Th2Au (space group I4/mcm) | r2SCAN meta-GGA | interband contribution to ε_2 at 3 eV 7.9 | interband contribution to ε_2 at 5 eV 6.6
PtP2O6F2 (space group P-3) | r2SCAN+rVV10 shifted to the HSE06 gap | index of refraction at 589 nm for light polarized perpendicular to the c-axis 1.86 | c-axis refractive index at 589 nm 1.76